DFT results

Task: estimate the r²SCAN with spin–orbit coupling + Boltzmann transport with a constant mean free path result for Sc2Ni2In (P4/mbm, No. 127) (r2SCAN-optimized geometry) (remark: the same calculation in r2SCAN missed its lab check; so anisotropic that a polycrystal's value can lie far from the mean).
Answer: ordinary Hall effect (OHE) coefficient in a weak a-axis magnetic field at 295 K (negative for electrons) -0.198 ×10⁻¹⁰ m³/C, weak-field ordinary Hall constant at 295 K for a c-axis field (positive if hole-like) -10.4 ×10⁻¹⁰ m³/C and orientationally averaged weak-field ordinary Hall coefficient at 295 K -3.61 ×10⁻¹⁰ m³/C

Task: estimate the r²SCAN + Boltzmann transport with a constant mean free path result for SnNbS2 (P63/mmc) (r2SCAN structure) (remark: this method missed its lab check; the mean Hall coefficient's sign depends on the scattering that is assumed; the bands' parts of the mean Hall coefficient nearly cancel, so unequal scattering could change even its sign; so anisotropic that a polycrystal's value can lie far from the mean).
Answer: ordinary Hall effect (OHE) coefficient in a weak a-axis magnetic field at 295 K (negative for electrons) 0.498 ×10⁻¹⁰ m³/C, weak-field ordinary Hall constant at 295 K for a c-axis field (positive if hole-like) -1.94 ×10⁻¹⁰ m³/C and orientationally averaged weak-field ordinary Hall coefficient at 295 K -0.316 ×10⁻¹⁰ m³/C

Q: What does HSE06 + Boltzmann transport with a constant mean free path give for WAs2 (C2/m) (r2SCAN structure, axes b < c < a) (remark: the same calculation in r2SCAN missed its lab check; a component's sign depends on the scattering that is assumed; so anisotropic that a polycrystal's value can lie far from the mean)?
A: The orientationally averaged weak-field ordinary Hall coefficient at 295 K is -0.824 ×10⁻¹⁰ m³/C.

Q: What does r²SCAN with spin–orbit coupling + Boltzmann transport with a constant mean free path give for LaIrSi (P2_13, No. 198) (r2SCAN-optimized geometry) (remark: the same calculation in r2SCAN missed its lab check)?
A: The 295 K ordinary Hall coeff. (low field, − for electrons, + for holes) is 8.36 ×10⁻¹⁰ m³/C.

Task: estimate the PBEsol + Boltzmann transport with a constant relaxation time result for SrHg2 (P6/mmm, No. 191) (r2SCAN-optimized geometry) (remark: the same calculation in r2SCAN missed its lab check on Hall coefficients for a constant mean free path; the lattice has imaginary phonons at 295 K in one or more functionals; a component's sign depends on the scattering that is assumed).
Answer: ordinary Hall effect (OHE) coefficient in a weak a-axis magnetic field at 295 K (negative for electrons) 1.12 ×10⁻¹⁰ m³/C, weak-field ordinary Hall constant at 295 K for a c-axis field (positive if hole-like) 12.1 ×10⁻¹⁰ m³/C and orientationally averaged weak-field ordinary Hall coefficient at 295 K 4.79 ×10⁻¹⁰ m³/C

Q: What does PBEsol + Boltzmann transport with electron-phonon scattering give for B2 YAg (remark: the same calculation in r2SCAN missed its lab check on Hall coefficients for a constant mean free path)?
A: The 295 K ordinary Hall coeff. (low field, − for electrons, + for holes) is 1.80 ×10⁻¹⁰ m³/C and the 295 K carrier Hall mobility (phonon scattering only) is 10 cm²/Vs.

Task: estimate the HSE06 + Boltzmann transport with a constant mean free path result for ScCu4In (F-43m, No. 216) (r2SCAN-optimized geometry) (remark: the same calculation in r2SCAN missed its lab check; the mean Hall coefficient's sign depends on the scattering that is assumed).
Answer: 295 K ordinary Hall coeff. (low field, − for electrons, + for holes) 24.2 ×10⁻¹⁰ m³/C

Q: What does LAK + Boltzmann transport with a constant mean free path give for MgAl2Si2 (P-3m1, No. 164) (r2SCAN-optimized geometry) (remark: the same calculation in r2SCAN missed its lab check)?
A: The ordinary Hall effect (OHE) coefficient in a weak a-axis magnetic field at 295 K (negative for electrons) is 15.3 ×10⁻¹⁰ m³/C, the weak-field ordinary Hall constant at 295 K for a c-axis field (positive if hole-like) is -17.8 ×10⁻¹⁰ m³/C and the orientationally averaged weak-field ordinary Hall coefficient at 295 K is 4.27 ×10⁻¹⁰ m³/C.

Q: What does r²SCAN + Boltzmann transport with a constant mean free path give for La5Ni6In11 (Cmmm, No. 65) (r2SCAN cell and atomic positions, with b > a > c) (remark: this method missed its lab check; the bands' parts of the mean Hall coefficient nearly cancel, so unequal scattering could change even its sign; so anisotropic that a polycrystal's value can lie far from the mean)?
A: The ordinary Hall effect (OHE) coefficient in a weak a-axis magnetic field at 295 K (negative for electrons) is -3.27 ×10⁻¹⁰ m³/C, the ordinary Hall effect (OHE) coefficient in a weak b-axis magnetic field at 295 K (negative for electrons) is 13.3 ×10⁻¹⁰ m³/C, the weak-field ordinary Hall constant at 295 K for a c-axis field (positive if hole-like) is -8.53 ×10⁻¹⁰ m³/C and the orientationally averaged weak-field ordinary Hall coefficient at 295 K is 0.510 ×10⁻¹⁰ m³/C.

Task: estimate the PBEsol + Boltzmann transport with a constant relaxation time result for SrPdIn (Pnma, No. 62) (geometry optimized at the r²SCAN level, axis convention b < a < c) (remark: the same calculation in r2SCAN missed its lab check on Hall coefficients for a constant mean free path; so anisotropic that a polycrystal's value can lie far from the mean).
Answer: ordinary Hall effect (OHE) coefficient in a weak a-axis magnetic field at 295 K (negative for electrons) 2.41 ×10⁻¹⁰ m³/C, ordinary Hall effect (OHE) coefficient in a weak b-axis magnetic field at 295 K (negative for electrons) -0.756 ×10⁻¹⁰ m³/C, weak-field ordinary Hall constant at 295 K for a c-axis field (positive if hole-like) 1.88 ×10⁻¹⁰ m³/C and orientationally averaged weak-field ordinary Hall coefficient at 295 K 1.18 ×10⁻¹⁰ m³/C

Task: estimate the PBEsol + Boltzmann transport with a constant mean free path result for hexagonal dinickel silicide (r2SCAN-optimized geometry) (remark: the same calculation in r2SCAN missed its lab check; the lattice has imaginary phonons at 295 K in one or more functionals).
Answer: ordinary Hall effect (OHE) coefficient in a weak a-axis magnetic field at 295 K (negative for electrons) 0.489 ×10⁻¹⁰ m³/C, weak-field ordinary Hall constant at 295 K for a c-axis field (positive if hole-like) 0.941 ×10⁻¹⁰ m³/C and orientationally averaged weak-field ordinary Hall coefficient at 295 K 0.639 ×10⁻¹⁰ m³/C

Task: estimate the r²SCAN + Boltzmann transport with a constant mean free path result for LaZnSn (P6_3/mmc, No. 194) (r2SCAN-optimized geometry) (remark: this method missed its lab check; the mean Hall coefficient's sign depends on the scattering that is assumed).
Answer: ordinary Hall effect (OHE) coefficient in a weak a-axis magnetic field at 295 K (negative for electrons) -34.3 ×10⁻¹⁰ m³/C, weak-field ordinary Hall constant at 295 K for a c-axis field (positive if hole-like) -13.0 ×10⁻¹⁰ m³/C and orientationally averaged weak-field ordinary Hall coefficient at 295 K -27.2 ×10⁻¹⁰ m³/C

Q: What does LAK + Boltzmann transport with a constant relaxation time give for yttrium hexaboride (YB6) (Pm-3m, No. 221) (r2SCAN-optimized geometry) (remark: the same calculation in r2SCAN missed its lab check on Hall coefficients for a constant mean free path)?
A: The 295 K ordinary Hall coeff. (low field, − for electrons, + for holes) is -3.80 ×10⁻¹⁰ m³/C.

Task: estimate the HSE06 + Boltzmann transport with a constant mean free path result for KAu4In2 (I4/mcm, No. 140) (r2SCAN-optimized geometry) (remark: the same calculation in r2SCAN missed its lab check; so anisotropic that a polycrystal's value can lie far from the mean).
Answer: ordinary Hall effect (OHE) coefficient in a weak a-axis magnetic field at 295 K (negative for electrons) -1.64 ×10⁻¹⁰ m³/C, weak-field ordinary Hall constant at 295 K for a c-axis field (positive if hole-like) 3.04 ×10⁻¹⁰ m³/C and orientationally averaged weak-field ordinary Hall coefficient at 295 K -0.081 ×10⁻¹⁰ m³/C

Q: What does r²SCAN + Boltzmann transport with a constant mean free path give for Sc2RuIn (P4/mmm, No. 123) (r2SCAN-optimized geometry) (remark: this method missed its lab check)?
A: The ordinary Hall effect (OHE) coefficient in a weak a-axis magnetic field at 295 K (negative for electrons) is 3.00 ×10⁻¹⁰ m³/C, the weak-field ordinary Hall constant at 295 K for a c-axis field (positive if hole-like) is 9.27 ×10⁻¹⁰ m³/C and the orientationally averaged weak-field ordinary Hall coefficient at 295 K is 5.09 ×10⁻¹⁰ m³/C.

Task: estimate the r²SCAN + Boltzmann transport with a constant relaxation time result for CaPb3 (Pm-3m, No. 221) (r2SCAN-optimized geometry) (remark: this method missed its lab check on Hall coefficients for a constant mean free path; the lattice has imaginary phonons at 295 K in one or more functionals).
Answer: 295 K ordinary Hall coeff. (low field, − for electrons, + for holes) -8.16 ×10⁻¹⁰ m³/C

Q: What does LAK + Boltzmann transport with a constant mean free path give for C15 YPt2 (r2SCAN-optimized geometry) (remark: the same calculation in r2SCAN missed its lab check)?
A: The 295 K ordinary Hall coeff. (low field, − for electrons, + for holes) is 2.46 ×10⁻¹⁰ m³/C.

Task: estimate the r²SCAN with spin–orbit coupling + Boltzmann transport with a constant relaxation time result for Ba5Ga5Pb (P-6m2, No. 187) (r2SCAN-optimized geometry) (remark: the same calculation in r2SCAN missed its lab check on Hall coefficients for a constant mean free path; may not be converged).
Answer: ordinary Hall effect (OHE) coefficient in a weak a-axis magnetic field at 295 K (negative for electrons) 8.71 ×10⁻¹⁰ m³/C, weak-field ordinary Hall constant at 295 K for a c-axis field (positive if hole-like) -10.6 ×10⁻¹⁰ m³/C and orientationally averaged weak-field ordinary Hall coefficient at 295 K 2.26 ×10⁻¹⁰ m³/C

Q: What does r²SCAN + Boltzmann transport with a constant relaxation time give for TlCu2S2 (I4/mmm, No. 139) (r2SCAN-optimized geometry) (remark: this method missed its lab check on Hall coefficients for a constant mean free path; so anisotropic that a polycrystal's value can lie far from the mean)?
A: The ordinary Hall effect (OHE) coefficient in a weak a-axis magnetic field at 295 K (negative for electrons) is 2.05 ×10⁻¹⁰ m³/C, the weak-field ordinary Hall constant at 295 K for a c-axis field (positive if hole-like) is 2.28 ×10⁻¹⁰ m³/C and the orientationally averaged weak-field ordinary Hall coefficient at 295 K is 2.12 ×10⁻¹⁰ m³/C.

Q: What does r²SCAN + Boltzmann transport with a constant relaxation time give for SrCo2Al9 (P6/mmm) (r2SCAN structure) (remark: this method missed its lab check on Hall coefficients for a constant mean free path)?
A: The ordinary Hall effect (OHE) coefficient in a weak a-axis magnetic field at 295 K (negative for electrons) is 11.4 ×10⁻¹⁰ m³/C, the weak-field ordinary Hall constant at 295 K for a c-axis field (positive if hole-like) is 11.2 ×10⁻¹⁰ m³/C and the orientationally averaged weak-field ordinary Hall coefficient at 295 K is 11.4 ×10⁻¹⁰ m³/C.

Task: estimate the r²SCAN with spin–orbit coupling + Boltzmann transport with a constant relaxation time result for tantalum monoboride (TaB) (Cmcm, No. 63) (r2SCAN cell and atomic positions, with b > a > c) (remark: the same calculation in r2SCAN missed its lab check on Hall coefficients for a constant mean free path).
Answer: ordinary Hall effect (OHE) coefficient in a weak a-axis magnetic field at 295 K (negative for electrons) -6.06 ×10⁻¹⁰ m³/C, ordinary Hall effect (OHE) coefficient in a weak b-axis magnetic field at 295 K (negative for electrons) -3.40 ×10⁻¹⁰ m³/C, weak-field ordinary Hall constant at 295 K for a c-axis field (positive if hole-like) -11.4 ×10⁻¹⁰ m³/C and orientationally averaged weak-field ordinary Hall coefficient at 295 K -6.95 ×10⁻¹⁰ m³/C

Task: estimate the r²SCAN with spin–orbit coupling + Boltzmann transport with a constant relaxation time result for ScRh3Si7 (R-3c, No. 167) (r2SCAN-optimized geometry) (remark: the same calculation in r2SCAN missed its lab check on Hall coefficients for a constant mean free path; the mean Hall coefficient's sign depends on the scattering that is assumed; so anisotropic that a polycrystal's value can lie far from the mean).
Answer: ordinary Hall effect (OHE) coefficient in a weak a-axis magnetic field at 295 K (negative for electrons) 13.9 ×10⁻¹⁰ m³/C, weak-field ordinary Hall constant at 295 K for a c-axis field (positive if hole-like) 1.63 ×10⁻¹⁰ m³/C and orientationally averaged weak-field ordinary Hall coefficient at 295 K 9.81 ×10⁻¹⁰ m³/C

Task: estimate the r²SCAN with spin–orbit coupling + Boltzmann transport with a constant relaxation time result for BaRh2P2 (I4/mmm, No. 139) (r2SCAN-optimized geometry) (remark: the same calculation in r2SCAN missed its lab check on Hall coefficients for a constant mean free path; a component's sign depends on the scattering that is assumed).
Answer: ordinary Hall effect (OHE) coefficient in a weak a-axis magnetic field at 295 K (negative for electrons) -0.242 ×10⁻¹⁰ m³/C, weak-field ordinary Hall constant at 295 K for a c-axis field (positive if hole-like) 0.005 ×10⁻¹⁰ m³/C and orientationally averaged weak-field ordinary Hall coefficient at 295 K -0.160 ×10⁻¹⁰ m³/C

Task: estimate the r²SCAN with spin–orbit coupling + Boltzmann transport with a constant mean free path result for Ca3Ir4Si4 (I-43m, No. 217) (r2SCAN-optimized geometry) (remark: the same calculation in r2SCAN missed its lab check).
Answer: 295 K ordinary Hall coeff. (low field, − for electrons, + for holes) -1.26 ×10⁻¹⁰ m³/C

Task: estimate the r²SCAN + Boltzmann transport with a constant relaxation time result for Ta2Se3 (P21/m) (r2SCAN structure, axes b < a < c) (remark: this method missed its lab check on Hall coefficients for a constant mean free path; a component's sign depends on the scattering that is assumed; so anisotropic that a polycrystal's value can lie far from the mean).
Answer: orientationally averaged weak-field ordinary Hall coefficient at 295 K 2.78 ×10⁻¹⁰ m³/C

Q: What does r²SCAN + Boltzmann transport with electron-phonon scattering give for LiIrGa2 (Fm-3m, No. 225) (remark: this method missed its lab check on Hall coefficients for a constant mean free path)?
A: The 295 K ordinary Hall coeff. (low field, − for electrons, + for holes) is 1.26 ×10⁻¹⁰ m³/C and the 295 K carrier Hall mobility (phonon scattering only) is 7.2 cm²/Vs.

Q: What does r²SCAN + Boltzmann transport with a constant mean free path give for Na3B20 (Cmmm, No. 65) (r2SCAN cell and atomic positions, with b > a > c) (remark: this method missed its lab check; a component's sign depends on the scattering that is assumed; so anisotropic that a polycrystal's value can lie far from the mean)?
A: The ordinary Hall effect (OHE) coefficient in a weak a-axis magnetic field at 295 K (negative for electrons) is 35.0 ×10⁻¹⁰ m³/C, the ordinary Hall effect (OHE) coefficient in a weak b-axis magnetic field at 295 K (negative for electrons) is 9.71 ×10⁻¹⁰ m³/C, the weak-field ordinary Hall constant at 295 K for a c-axis field (positive if hole-like) is -1.19 ×10⁻¹⁰ m³/C and the orientationally averaged weak-field ordinary Hall coefficient at 295 K is 14.5 ×10⁻¹⁰ m³/C.

Q: What does LAK + Boltzmann transport with a constant mean free path give for CaHg3 (P6_3/mmc, No. 194) (r2SCAN-optimized geometry) (remark: the same calculation in r2SCAN missed its lab check; a component's sign depends on the scattering that is assumed)?
A: The ordinary Hall effect (OHE) coefficient in a weak a-axis magnetic field at 295 K (negative for electrons) is -2.75 ×10⁻¹⁰ m³/C, the weak-field ordinary Hall constant at 295 K for a c-axis field (positive if hole-like) is 0.547 ×10⁻¹⁰ m³/C and the orientationally averaged weak-field ordinary Hall coefficient at 295 K is -1.65 ×10⁻¹⁰ m³/C.

Q: What does r²SCAN with spin–orbit coupling + Boltzmann transport with a constant mean free path give for Pd5Bi2 (C2/m, No. 12) (r2SCAN-relaxed structure, b < c < a) (remark: the same calculation in r2SCAN missed its lab check)?
A: The orientationally averaged weak-field ordinary Hall coefficient at 295 K is 1.40 ×10⁻¹⁰ m³/C.

Task: estimate the r²SCAN with spin–orbit coupling + Boltzmann transport with a constant relaxation time result for LaPtSi2 (Cmcm, No. 63) (r2SCAN cell and atomic positions, with b > a > c) (remark: the same calculation in r2SCAN missed its lab check on Hall coefficients for a constant mean free path; so anisotropic that a polycrystal's value can lie far from the mean).
Answer: ordinary Hall effect (OHE) coefficient in a weak a-axis magnetic field at 295 K (negative for electrons) 2.39 ×10⁻¹⁰ m³/C, ordinary Hall effect (OHE) coefficient in a weak b-axis magnetic field at 295 K (negative for electrons) -0.007 ×10⁻¹⁰ m³/C, weak-field ordinary Hall constant at 295 K for a c-axis field (positive if hole-like) 2.90 ×10⁻¹⁰ m³/C and orientationally averaged weak-field ordinary Hall coefficient at 295 K 1.76 ×10⁻¹⁰ m³/C

Q: What does r²SCAN + Boltzmann transport with a constant relaxation time give for delta-Ni3Sb (structure optimized with r2SCAN, axes chosen so that b > c > a) (remark: this method missed its lab check on Hall coefficients for a constant mean free path)?
A: The ordinary Hall effect (OHE) coefficient in a weak a-axis magnetic field at 295 K (negative for electrons) is 1.35 ×10⁻¹⁰ m³/C, the ordinary Hall effect (OHE) coefficient in a weak b-axis magnetic field at 295 K (negative for electrons) is -0.266 ×10⁻¹⁰ m³/C, the weak-field ordinary Hall constant at 295 K for a c-axis field (positive if hole-like) is 0.098 ×10⁻¹⁰ m³/C and the orientationally averaged weak-field ordinary Hall coefficient at 295 K is 0.394 ×10⁻¹⁰ m³/C.

Task: estimate the LAK + Boltzmann transport with a constant relaxation time result for PtPb2 (I4/mcm, No. 140) (r2SCAN-optimized geometry) (remark: the same calculation in r2SCAN missed its lab check on Hall coefficients for a constant mean free path; the mean Hall coefficient's sign depends on the scattering that is assumed).
Answer: ordinary Hall effect (OHE) coefficient in a weak a-axis magnetic field at 295 K (negative for electrons) 0.068 ×10⁻¹⁰ m³/C, weak-field ordinary Hall constant at 295 K for a c-axis field (positive if hole-like) -1.50 ×10⁻¹⁰ m³/C and orientationally averaged weak-field ordinary Hall coefficient at 295 K -0.455 ×10⁻¹⁰ m³/C